a MoP(0001) [P-6m2] contact to Mg2GeO4(111) [Fd-3m] was studied in r²SCAN+rVV10 with HSE06 band edges (remark: this method failed a lab check: a barrier's change between two metals on one substrate), where its n-type barrier height equals 2.12 eV and its p-type barrier height equals 3.13 eV.
a TaAs(101) [I4_1md] contact to YVO4(100) [I4_1/amd] was studied in r²SCAN+rVV10 with HSE06 band edges (remark: this method failed a lab check: a barrier's change between two metals on one substrate), where its n-type barrier height equals 0.370 eV and its p-type barrier height equals 4.08 eV.
Within r²SCAN+rVV10 with HSE06 band edges, a TiN(100) [Fm-3m] contact to Ba2PbO4(001) [I4/mmm] (remark: this method failed a lab check: a barrier's change between two metals on one substrate) is found to have an n-type barrier height of -0.275 eV and a p-type barrier height of 2.68 eV.
Within r²SCAN+rVV10 with HSE06 band edges, monolayer Sb2Te3 on a Pt3Sn(111) electrode (remark: the sheet didn't stay whole; this method failed a lab check: a barrier's change between two contacts, against spectra) is found to have an n-type barrier height of 0.207 eV and a p-type barrier height of 0.527 eV.